Calculations on Nb_6 on unpassivated Si(100) p(2×2) (buckled-dimer reconstruction) (lowest-energy 2D structure, lying flat) with r2SCAN+rVV10 (remark: an atom lies within the surface; the program warned about an electronic state; the flat form isn't level) yield a d_min(Nb-Nb) in the cluster of 2.53 Å, a d_min to surface Si of 2.47 Å, an overall charge state of the cluster from Bader charge analysis of 3.34 e, a cluster net spin magnetic moment from Hirshfeld analysis of 0.1 μB and a metal–support adhesion energy of the whole cluster, with the free cluster held in its adsorbed shape (positive if bound) of 19.32 eV.